compound, symmetry, theory, shear modulus G [GPa], Young's modulus E [GPa]
VCrAlB2, "Cmcm, no. 63", PBEsol, 152, 371
HgMoAs2Se2, P3m1, r²SCAN+rVV10, 21, 53
CsKI2, "R-3m, no. 166", r²SCAN+rVV10, 6, 15
(NH4)2K10LiZn6RhF28, "P1, no. 1", r²SCAN+rVV10, 25, 66
MnGe2O6, "P42/mnm, no. 136", r2SCAN, 144, 364
CuGaSi2As4, "I-4, no. 82", r2SCAN, 51, 127
Hf3C2Cl2, "R-3m, no. 166", r2SCAN, 35, 87
Na2V3O7, P-31c, r²SCAN+U, 31, 78
La2RhIrB2, "P21, no. 4", r2SCAN, 31, 85
NiTe2, "Pnma, no. 62", PBEsol, 37, 95
Nb2V, "P-3m1, no. 164", r²SCAN+D4, 32, 89
SiB2O5, C2221, r2SCAN, 19, 45
Tl5V3O12, Ia-3d, r²SCAN+U, 26, 71
Pt4Ge3Sb2Te3, "P-1, no. 2", r²SCAN+rVV10, 66, 168
Zr3C2N, "P-3m1, no. 164", r2SCAN, 182, 436
TiV6O8, "I-42m, no. 121", r²SCAN+U, 86, 217
NaLi3Mg2Cd2Bi4, "P-42m, no. 111", r²SCAN+rVV10, 22, 54
CaNbO3, "Pnma, no. 62", r2SCAN, 83, 215
V2Te3I4, P-3m1, r²SCAN+D4, 11, 29
mitrofanovite Pt3Te4, "R-3m, no. 166", r²SCAN+D4, 34, 86
Li2Cd3SiTe3S3, "P1, no. 1", r2SCAN, 17, 44
In2Ga2SiTe4, "C2, no. 5", r²SCAN+rVV10, 21, 53
Ca2YS3, P-3m1, r2SCAN, 50, 122
ZnNi2O4, I41/a, r²SCAN+U, 69, 185
Na3Ba2N, "P-3m1, no. 164", r2SCAN, 4, 12
Sc2GaAl5, "I4/mmm, no. 139", r2SCAN, 77, 181
Fe8Co3Ga, "P4/mmm, no. 123", r2SCAN, 95, 244
Ba3Sc2S6, R-3c, r2SCAN, 32, 81
Nb5Be2Si, "I4/mcm, no. 140", PBEsol, 93, 239
Y2W3O12, "P-1, no. 2", r2SCAN, 34, 88
NaAgGa2Te4, I-42m, r²SCAN+rVV10, 9, 25
CsCdIBr2, "P4/mmm, no. 123", r2SCAN, 13, 33